Calculated properties

DFT (r2SCAN) run on orthorhombic CuPdBiSe3(010) surface (space group P2_12_12_1), 4.0 Å thick finished: surface energy γ = 0.52 J/m²
DFT (LDA) run on orthorhombic Sc6ZnAl5(010) surface (space group Cmmm), 14.2 Å thick (remark: doubtful: it includes the strain energy of another functional's geometry) finished: surface energy γ = 1.58 J/m²
hybrid DFT (HSE06) run on MgYPdAu (space group F-43m), (110) surface, 4.8 Å film (remark: doubtful: it includes the strain energy of another functional's geometry) finished: surface energy γ = 0.95 J/m²
hybrid DFT (HSE06) run on rhombohedral ordered AlP0.5As0.5(11-20) surface (space group R-3m), 5.4 Å thick (remark: doubtful: it includes the strain energy of another functional's geometry) finished: surface energy γ = 0.91 J/m²